r²SCAN predicts that tetragonal Cr3FeIr12 in P4/mmm, #123 has a magnetisation μ0M of 0.026 T and a DOS spin polarization at EF of 22 %.